Calculated properties

hexagonal ScRh₂In in P6₃/mmc was studied in r2SCAN, where its mean atomic volume equals 17.8 A^3/atom.